Computed values

## CuSiS2Se (C2/m)
OFR2 results
remark: doubtful: it includes the strain energy of another functional's geometry
heat of formation: -0.4 eV/atom

## Ta4HfW5 (P4/mmm, tetragonal)
HSE06 hybrid DFT results
heat of formation: 0.0 eV/atom

## Hf8Ru3Pt (P4/mmm, tetragonal)
DFT (PBEsol) results
heat of formation: -0.5 eV/atom

## Mg2CuScS4 (I-42m, tetragonal)
r2SCAN meta-GGA results
heat of formation: -1.5 eV/atom

## IrSeF (P3m1, trigonal)
rev-vdW-DF2 results
heat of formation: -0.7 eV/atom

## BaSrScBiO6 (R3, rhombohedral)
LAK results
heat of formation: -2.7 eV/atom

## SrNi2Sn2 (I4/mmm, tetragonal)
DFT (PBEsol) results
heat of formation: -0.4 eV/atom

## MgTi4Ag2Zn (R-3m, rhombohedral)
HSE06 hybrid DFT results
remark: doubtful
heat of formation: 0.1 eV/atom

## Pt4Rh2NiAl7 (C2/m, monoclinic)
r2SCAN meta-GGA results
heat of formation: -1.0 eV/atom

## C5H7Cl2N5 (Pnma)
rVV10 results
heat of formation: -0.3 eV/atom

## MgCd3Zn2Te6 (P3m1)
WC results
heat of formation: -0.4 eV/atom

## CaLaGa4 (F-43m, cubic)
MACE-MPA-0 (machine-learned potential) results
heat of formation: -0.5 eV/atom

## double perovskite Ba2MgWO6 (Fm-3m, cubic)
r2SCAN meta-GGA results
heat of formation: -3.0 eV/atom

## Bi2GaSbTe6 (P1, triclinic)
rVV10 results
heat of formation: -0.2 eV/atom

## Cu2ZnSiO4 (C2/m, monoclinic)
GAM results
heat of formation: -1.2 eV/atom

## Cs4MgCdSn2 (Cm, monoclinic)
r2SCAN meta-GGA results
heat of formation: -0.3 eV/atom

## BaIn2O4 (R-3m, rhombohedral)
MACE-MPA-0+D3(BJ) (machine-learned potential) results
heat of formation: -2.0 eV/atom

## Ga5N3PAs (Imm2, orthorhombic)
PET-MAD-S 1.6 (machine-learned potential) results
heat of formation: -0.4 eV/atom

## B2 CoFe
PET-OMat-S (machine-learned potential) results
heat of formation: -0.1 eV/atom

## BaLi2SiS3Se (P1, triclinic)
DFT (PBEsol) results
remark: doubtful: it relaxed to a cell whose proportions differ from the given one's by over 8%
heat of formation: -1.4 eV/atom

## Zn2Si2P3Sb (C2)
r2SCAN+D3(BJ)+SOC results
remark: doubtful: it includes the strain energy of another functional's geometry
heat of formation: -0.2 eV/atom

## InAl5NSb5 (P3m1, trigonal)
DFT (PBEsol) results
heat of formation: 0.0 eV/atom

## CaNi2AlIn (I-4m2, tetragonal)
AM05 results
remark: doubtful: it includes the strain energy of another functional's geometry
heat of formation: -0.2 eV/atom

## Ti2ZrGeO8 (I-42m, tetragonal)
DFT-LDA results
remark: doubtful: it includes the strain energy of another functional's geometry
heat of formation: -3.1 eV/atom

## Rh8Ag (I4/mmm, tetragonal)
r2SCAN meta-GGA results
heat of formation: 0.3 eV/atom

## NiAs-type CrTe
DFT-LDA results
heat of formation: 0.2 eV/atom

## InScAl2N4 (I-4m2, tetragonal)
BLYP results
remark: doubtful: it includes the strain energy of another functional's geometry
heat of formation: -1.0 eV/atom

## orthorhombic TaNi3
DFT (PBEsol) results
heat of formation: -0.4 eV/atom

## LiScRhSb (F-43m, cubic)
HSE06 hybrid DFT results
heat of formation: -1.1 eV/atom

## BaBi2Sc2S7 (R32)
r2SCAN meta-GGA results
heat of formation: -1.3 eV/atom

## Cd5S3SeTe (R3m, rhombohedral)
r2SCAN meta-GGA results
heat of formation: -0.6 eV/atom

## InGeBi (Cm, monoclinic)
r2SCAN meta-GGA results
heat of formation: 0.2 eV/atom